compound & symmetry & theory & result \\
\hline
CoBe$_{4}$Ga & F$\bar{4}$3m & r²SCAN & avg. Bader charge (Co) -1.37 e; avg. Bader charge (Be) 1.42 e; avg. Bader charge (Ga) -0.24 e \\
Gd2MgIrO6 & P21/c & r²SCAN & avg. Bader charge (Gd) 2.16 e; avg. Bader charge (Mg) 1.75 e; avg. Bader charge (Ir) 1.69 e; avg. Bader charge (O) -1.29 e \\
(NH$_{4}$)$_{2}$C$_{6}$O$_{8}$N$_{6}$ & C2/m & r2SCAN+rVV10 & avg. Bader charge (C) 0.64 e; avg. Bader charge (H) 0.51 e; avg. Bader charge (O) -0.52 e; avg. Bader charge (N) -0.46 e \\
Pd$_{12}$Bi$_{3}$Te & P4/mmm & r²SCAN & avg. Bader charge (Pd) -0.18 e; avg. Bader charge (Bi) 0.68 e; avg. Bader charge (Te) 0.16 e \\
Nb$_{3}$MoSeS$_{7}$ & R3m & r2SCAN+rVV10 & avg. Bader charge (Nb) 1.72 e; avg. Bader charge (Mo) 1.22 e; avg. Bader charge (Se) -0.49 e; avg. Bader charge (S) -0.84 e \\
Ba$_{2}$CaGa$_{2}$As$_{4}$ & C2/m & r2SCAN+rVV10 & avg. Bader charge (Ba) 1.33 e; avg. Bader charge (Ca) 1.42 e; avg. Bader charge (Ga) 0.61 e; avg. Bader charge (As) -1.33 e \\
La$_{2}$Ni$_{4}$RhGe$_{3}$ & P$\bar{4}$m2 & r²SCAN & avg. Bader charge (La) 1.54 e; avg. Bader charge (Ni) -0.34 e; avg. Bader charge (Rh) -0.61 e; avg. Bader charge (Ge) -0.37 e \\
Ca$_{3}$Au$_{3}$Al$_{8}$ & C2/m & r²SCAN & avg. Bader charge (Ca) 1.34 e; avg. Bader charge (Au) -2.87 e; avg. Bader charge (Al) 0.57 e \\
Na$_{2}$AmCl$_{6}$ & P4$_{2}$/mnm & r2SCAN+rVV10 & avg. Bader charge (Na) 0.89 e; avg. Bader charge (Am) 2.18 e; avg. Bader charge (Cl) -0.66 e \\
LaNiN$_{3}$ & C2/m & r²SCAN & avg. Bader charge (La) 1.84 e; avg. Bader charge (Ni) 0.48 e; avg. Bader charge (N) -0.78 e \\
ScPtGaSi & Cmc21 & r²SCAN & avg. Bader charge (Sc) 1.58 e; avg. Bader charge (Pt) -1.78 e; avg. Bader charge (Ga) 0.08 e; avg. Bader charge (Si) 0.12 e \\
Na$_{4}$MoO$_{2}$N$_{2}$ & P$\bar{1}$ & r²SCAN & avg. Bader charge (Na) 0.86 e; avg. Bader charge (Mo) 2.28 e; avg. Bader charge (O) -1.32 e; avg. Bader charge (N) -1.53 e \\
ScCo$_{3}$B & Pm$\bar{3}$m & r²SCAN & avg. Bader charge (Sc) 1.59 e; avg. Bader charge (Co) -0.33 e; avg. Bader charge (B) -0.59 e \\
Y$_{3}$Ni$_{4}$In$_{7}$ & C2/m & r²SCAN & avg. Bader charge (Y) 1.65 e; avg. Bader charge (Ni) -0.84 e; avg. Bader charge (In) -0.23 e \\
Sr$_{2}$Mg$_{3}$ & Fdd2 & r²SCAN & avg. Bader charge (Sr) 1.20 e; avg. Bader charge (Mg) -0.80 e \\
LaMg$_{6}$Cu$_{2}$ & P4/mmm & r²SCAN & avg. Bader charge (La) 1.43 e; avg. Bader charge (Mg) 0.52 e; avg. Bader charge (Cu) -2.29 e \\
Mg$_{2}$In$_{3}$Ga$_{4}$ & P$\bar{1}$ & r²SCAN & avg. Bader charge (Mg) 1.52 e; avg. Bader charge (In) -0.09 e; avg. Bader charge (Ga) -0.69 e \\
Pa$_{2}$NpO$_{7}$ & R$\bar{3}$m & r²SCAN & avg. Bader charge (Pa) 3.01 e; avg. Bader charge (Np) 2.55 e; avg. Bader charge (O) -1.22 e \\
ZrCu$_{2}$Al$_{2}$ & P4/nmm & r²SCAN & avg. Bader charge (Zr) 1.54 e; avg. Bader charge (Cu) -2.11 e; avg. Bader charge (Al) 1.34 e \\
Ca$_{2}$PtSi$_{2}$ & C2/m & r²SCAN & avg. Bader charge (Ca) 1.37 e; avg. Bader charge (Pt) -1.63 e; avg. Bader charge (Si) -0.55 e \\
Sc$_{8}$Au$_{2}$C$_{3}$N$_{3}$ & P$\bar{3}$m1 & r²SCAN & avg. Bader charge (Sc) 1.73 e; avg. Bader charge (Au) -1.03 e; avg. Bader charge (C) -1.99 e; avg. Bader charge (N) -1.94 e \\
CsCdCmTe$_{3}$ & Cmcm & r2SCAN+rVV10 & avg. Bader charge (Cs) 0.79 e; avg. Bader charge (Cd) 0.48 e; average Bader charge of Cm 1.66 e; avg. Bader charge (Te) -0.97 e \\
AuNb$_{2}$Te$_{4}$ & P3m1 & r2SCAN+rVV10 & avg. Bader charge (Au) -0.17 e; avg. Bader charge (Nb) 1.16 e; avg. Bader charge (Te) -0.54 e \\
Ba$_{7}$Rh(BO$_{3}$)$_{6}$ & R$\bar{3}$ & r²SCAN & avg. Bader charge (Ba) 1.63 e; avg. Bader charge (Rh) 1.66 e; avg. Bader charge (B) 2.39 e; avg. Bader charge (O) -1.52 e \\
Ta$_{5}$Ru$_{3}$ & Cmmm & r²SCAN & avg. Bader charge (Ta) 0.77 e; avg. Bader charge (Ru) -1.28 e \\
Ti$_{4}$WGa$_{3}$ & I4/mmm & r²SCAN & avg. Bader charge (Ti) 1.12 e; avg. Bader charge (W) -1.42 e; avg. Bader charge (Ga) -1.03 e \\
LaOsSi & P4/nmm & r²SCAN & avg. Bader charge (La) 1.27 e; avg. Bader charge (Os) -1.37 e; avg. Bader charge (Si) 0.09 e \\
ScFe4In & F-43m & r²SCAN & avg. Bader charge (Sc) 1.49 e; avg. Bader charge (Fe) -0.35 e; avg. Bader charge (In) -0.11 e \\
Ti$_{2}$PdN & Cmcm & r²SCAN & avg. Bader charge (Ti) 1.51 e; avg. Bader charge (Pd) -1.10 e; avg. Bader charge (N) -1.91 e \\
PtBe$_{5}$ & F$\bar{4}$3m & r²SCAN & avg. Bader charge (Pt) -4.68 e; avg. Bader charge (Be) 1.52 e \\
HfTiCSe & P63mc & r²SCAN & avg. Bader charge (Hf) 1.82 e; avg. Bader charge (Ti) 1.60 e; avg. Bader charge (C) -2.17 e; avg. Bader charge (Se) -1.25 e \\
Sc$_{5}$CoGa$_{2}$ & Pbam & r²SCAN & avg. Bader charge (Sc) 1.33 e; avg. Bader charge (Co) -2.47 e; avg. Bader charge (Ga) -2.08 e \\